| Formula | Space group | Case | Functional | Remark | Result |
|---|---|---|---|---|---|
| MnFe6Ga | P-6m2 | neutral Fe vacancy (V_{Fe}) (site 2 of 2), 24-atom cell | PBEsol | doubtful | density of states within about 0.4 eV of the Fermi energy 1.054 states/eV per atom; spin polarization near the Fermi level -6.63 %; total magnetization of the cell 16.87 Bohr magnetons; maximum atom-resolved spin moment 2.711 Bohr magnetons |
| Au5GaSn4 | P1 | - | optB88-vdW | - | density of states within about 0.4 eV of the Fermi energy 0.402 states/eV per atom |
| TaWRu6 | P4/mmm | neutral Ta vacancy (V_{Ta}), 32-atom cell | PBEsol | - | density of states within about 0.4 eV of the Fermi energy 1.128 states/eV per atom |
| TiAl6 | C2/m | neutral Ti vacancy, 56-atom cell | HSE06 | - | density of states within about 0.4 eV of the Fermi energy 0.464 states/eV per atom |
| MoSi2-type Au2Al | - | - | HSE12 | - | density of states within about 0.4 eV of the Fermi energy 0.197 states/eV per atom |
| Hf2CoGe2 | Cmmm | Ir on the Co site (Ir_{Co}), 1 in 6 | PBEsol | - | density of states within about 0.4 eV of the Fermi energy 0.455 states/eV per atom |
| HfTa2NbC4 | Pmm2 | neutral Ta vacancy (V_{Ta}) (site 1 of 2), 32-atom cell | vdW-DF2 | doubtful | density of states within about 0.4 eV of the Fermi energy 0.273 states/eV per atom |
| PtIn2 | Fm-3m | Ta substituting for In, 12.5% Ta | PBEsol | doubtful: the k-mesh, or the interpolation on it, may be too coarse | density of states within about 0.4 eV of the Fermi energy 0.403 states/eV per atom |
| Mo2V2Se7Te | Cm | - | r²SCAN+rVV10 | - | density of states within about 0.4 eV of the Fermi energy 0.161 states/eV per atom; spin polarization near the Fermi level 2.81 %; maximum atom-resolved spin moment 1.210 Bohr magnetons |
| Nb | - | Lu at a substitutional site (Lu_{Nb}), 1 in 32 | optPBE-vdW | - | density of states within about 0.4 eV of the Fermi energy 1.424 states/eV per atom |
| Au4InBi | Cmcm | Pb substituting for In, 25% Pb | HISS | doubtful | density of states within about 0.4 eV of the Fermi energy 0.259 states/eV per atom |
| Au7Ag3Sn2 | P2/m | - | OFR2 | - | density of states within about 0.4 eV of the Fermi energy 0.362 states/eV per atom |
| Ta3Zr3GaBi2 | P-62m | - | AM05 | doubtful: the cell's symmetry or starting geometry may have kept it from a lower structure | density of states within about 0.4 eV of the Fermi energy 0.930 states/eV per atom |
| Y2RuNi | P4/mmm | Lu on the Y site (Lu_{Y}), 1 in 16 | HSE06 | - | density of states within about 0.4 eV of the Fermi energy 0.331 states/eV per atom |
| Mo4C3Si | Pmm2 | Ga on the Si site (Ga_{Si}), 1 in 4 | LDA | - | density of states within about 0.4 eV of the Fermi energy 0.401 states/eV per atom |
| Mo4CdGeC2 | Amm2 | - | r2SCAN | - | density of states within about 0.4 eV of the Fermi energy 0.499 states/eV per atom |
| NbMo7 | P4/mmm | W substituting for Mo (site 1 of 4), 1 in 28 | PBEsol | - | density of states within about 0.4 eV of the Fermi energy 0.539 states/eV per atom |
| ZrIrCoZn | F-43m | Mn substituting for Ir, 1 in 8 | r²SCAN+rVV10 | doubtful: the cells may be in different spin or electronic states, so their differences needn't come from the stated change | density of states within about 0.4 eV of the Fermi energy 0.511 states/eV per atom; total magnetization of the cell 6.21 Bohr magnetons |
| Cu3NiSe4 | P-43m | - | TM | - | density of states within about 0.4 eV of the Fermi energy 0.818 states/eV per atom |
| Mo3VSe3Te5 | P3m1 | Ga on the Mo site (Ga_{Mo}) (site 2 of 3), 1 in 9 | optB88-vdW | - | density of states within about 0.4 eV of the Fermi energy 0.367 states/eV per atom; spin polarization near the Fermi level -3.48 %; total magnetization of the cell 2.762 Bohr magnetons; maximum atom-resolved spin moment 1.144 Bohr magnetons |
| AuNiSb | F-43m | - | SCAN+rVV10 | - | density of states within about 0.4 eV of the Fermi energy 0.542 states/eV per atom |
| Fr2CuF5 | P4/mmm | O on the F site (O_{F}) (5-fold site), 20% O | PBEsol | doubtful: it relaxed to a cell whose proportions differ from the given one's by over 8% | density of states within about 0.4 eV of the Fermi energy 0.525 states/eV per atom; spin polarization near the Fermi level -50.14 %; total magnetization of the cell 1 Bohr magnetons; maximum atom-resolved spin moment 0.478 Bohr magnetons |
| Mg5La6Ag | Cmmm | - | r²SCAN+SOC | - | density of states within about 0.4 eV of the Fermi energy 0.985 states/eV per atom |
| LaCu2GeSi | I4mm | Al on the Si site (Al_{Si}), 1 in 5 | PBEsol | - | density of states within about 0.4 eV of the Fermi energy 0.316 states/eV per atom |